First-principles data

1. solid Hf(C15H39N4Si3)(NHtBu) (C15H39N4Si3 has SMILES C[Si](C)(C)[N-]CCN(CC[N-][Si](C)(C)C)CC[N-][Si](C)(C)C), molecular crystal, space group Cc, 2 formula units per primitive cell, hypothetical packing copied from the Zr analogue, an ordered model of a disordered crystal: rev-vdW-DF2 average Hf-N bond distance 2.174 Å, minimum intermolecular H–H distance 2.07 Å, intermolecular d_min(C···H) 2.85 Å, minimum intermolecular C–C distance 3.59 Å